aminated m-HfO2(001) with 3.8 bridging NH2/nm² and 3.8 bridging OH/nm², reaction Mo(CO)6 → MoC6O6* (in which its C bonds to the surface's O), 1.06 nm² supercell, gas pressure 10 Pa | transition-state theory on ωB97M-V//r²SCAN+rVV10 (remark: r2SCAN+rVV10 missed its lab check on sticking probabilities; the product can fall back, so it assumes a further step that takes 1 s; the slab has a lower form; with estimated vibrations) | log10 of the net rate per site in s⁻¹, ignoring competing reactions (150 °C) -11.9 | log10 of the net rate per site in s⁻¹, ignoring competing reactions (250 °C) -12.4 | log10 of the net rate per site in s⁻¹, ignoring competing reactions (350 °C) -12.8 | log10 of the net rate per site in s⁻¹, ignoring competing reactions (450 °C) -13.0
OH-terminated amorphous SiO2 (4.1 OH nm⁻²), reaction O-[C3H9Si]* + AlH3(NMe3) → O-AlH2(NMe3)* + [C3H9Si]H (AlH3(NMe3) = trihydrido(trimethylamine)aluminium) at a full inhibitor layer of (dimethylamino)trimethylsilane (bound by SiMe3(NMe2) + H* → SiC3H9* + C2H7N; 2.8 per nm²), less one molecule per cell,, 1.45 nm² supercell, gas pressure 10 Pa | transition-state theory on HSE06-D3(BJ)//r²SCAN+rVV10 (remark: not checked against measurements; from a constrained structure, not a true saddle; one patch of a glass that a learned potential made; the slab has a lower form; with estimated vibrations) | log10 of the net rate per site in s⁻¹, ignoring competing reactions (150 °C) -6.2 | log10 of the net rate per site in s⁻¹, ignoring competing reactions (250 °C) -5.2 | log10 of the net rate per site in s⁻¹, ignoring competing reactions (350 °C) -4.5
bare TiN(100), reaction [C4H9S]* + Ru(cymene)(chd) → [C4H9S]Ru(cymene)* + chd (Ru(cymene)(chd) = (1,3-cyclohexadiene)(p-cymene)ruthenium) at a full inhibitor layer of butanethiol (bound by BuSH → C4H9S* + ½ H2; 5.6 per nm²), less one molecule per cell,, 1.78 nm² cell, gas at 10 Pa | transition-state theory on rev-vdW-DF2//r²SCAN+rVV10 (remark: not checked against measurements; from a constrained structure, not a true saddle; its electronic state is in doubt; the final products' energy is unknown; the reference layer relaxed to a lower form; with estimated vibrations) | log10 of the net rate per site in s⁻¹, ignoring competing reactions (150 °C) -50.0 | log10 of the net rate per site in s⁻¹, ignoring competing reactions (250 °C) -40.9 | log10 of the net rate per site in s⁻¹, ignoring competing reactions (350 °C) -34.7